DFT results

Q: What does r2SCAN+rVV10 give for TlNpSnCl6 [P-31c, #163]?
A: The n-type DOS effective mass is 16 m_0, the effective density of states in the conduction band at room temperature is 1.6e+21 cm⁻³, the gap to the next-higher conduction band in the same spin channel is 0.00 eV, the effective hole mass for density of states calculations is 16 m_0, the N_V (300 K) is 1.6e+21 cm⁻³ and the splitting between the top valence band and the next same-spin band is 0.00 eV.

Q: What does r2SCAN give for Ni5ZnB2 [Immm, #71]?
A: The V_zz at the Zn nucleus is 3.72 ×10²¹ V/m², the (V_xx − V_yy)/V_zz at the Zn site is 0.96, the Zn quadrupolar coupling magnitude is 11.0 MHz, the highest ν_NQR(Zn) is 2.92 MHz, the V_zz at the B nucleus is -0.30 ×10²¹ V/m² and the (V_xx − V_yy)/V_zz at the B site is 0.33.